First-principles data

Task: estimate the ωB97X-D3(BJ) result for the transition state for the protolysis reaction NbBr5 + (CH3)2NNH2 → Nb(CH3N(CH3)NH)Br4 + HBr in the gas phase (on the singlet surface).
Answer: r_H–Br (forming bond) 1.60 Å and Mayer bond index for the forming H-Br bond 0.65

Q: What does ωB97X-D3(BJ) give for the transition state for conversion of WBr5 and CH3CH2OH into W(CH3CH2O)Br4 and HBr by homogeneous vapor-phase protonolysis (reaction path with 2S+1 = 2)?
A: The r_H–Br (forming bond) is 1.57 Å and the Mayer bond index for the forming H-Br bond is 0.69.

Task: estimate the ωB97X-D3(BJ) result for the reactant-side complex (gas-phase protolysis, W(NH2)2Br3 + NH3 → W(NH2)3Br2 + HBr) (2S+1 = 2).
Answer: H–Br distance (bond formed in the reaction) 2.82 Å and H–Br Mayer BO (bond made in the reaction) 0.00

Q: What does ωB97X-D3(BJ) give for the reactant complex of the gas-phase protolysis TaBr5 + (CH3)2NNH2 → Ta(CH3N(CH3)NH)Br4 + HBr (singlet)?
A: The H–Br distance (bond formed in the reaction) is 2.72 Å and the H–Br Mayer BO (bond made in the reaction) is 0.00.

Q: What does ωB97X-D3(BJ) give for a gas-phase intermediate on the protolysis route from Ta(NH2)Br4 + NH3 to Ta(NH2)2Br3 + HBr (S = 0, reacting bonds present: only the original H-N and the newly formed Ta-N)?
A: The H–Br distance (bond formed in the reaction) is 2.13 Å and the H–Br Mayer BO (bond made in the reaction) is 0.28.